DFT results

At the r2SCAN ΔSCF on r2SCAN+rVV10 geometries level, an N atom (in C6H23HfN6Ti; bonded to H, Ti and Hf; donating an H bond to N) of the adsorbed product of the step Hf-N-H* + Ti(NMe2)4 → Hf-N-Ti(NMe2)3* + HNMe2 (earlier: HfCl4 binds at N-H and loses Cl as HCl, then NH3 replaces the grafted group's Cl with NH2, releasing HCl (three times)) on β-Si3N4(0001) with 6.0 NH2 and 6.0 NH per nm² (coverage 0.67 per nm²) (remark: its lab check passed, but had no case like this; the product may have lower forms) shows a BE(N 1s) relative to E_vac of the surface prior to adsorption (single-line experimental calibration) of 399.34 eV, a N 1s core-level shift with respect to the substrate line of -1.08 eV, an initial-state part of BE(N 1s) − BE(substrate N 1s) of -0.68 eV and a final-state (screening) contribution to the N 1s binding energy shift from the substrate line of -0.40 eV. At the HSE06 ΔSCF on r2SCAN+rVV10 geometries level, an N atom (in C4H12NOSi; bonded to 2 C and Si; accepting an H bond from O) of the adsorbed product of the step O-SiMe2(NMe2)* + N2O → O-SiMe(NMe2)(OMe)* + N2 (earlier: SiMe2(NMe2)2 binds at O-H and loses NMe2 as HNMe2) on α-cristobalite SiO2(101) slab with single (Q3) silanols at a coverage of 4.9 nm⁻² (adsorption density 0.61 nm⁻²) (remark: its lab check passed, but had no case like this; the product may have lower forms) shows a BE(N 1s) relative to E_vac of the surface prior to adsorption (single-line experimental calibration) of 404.71 eV.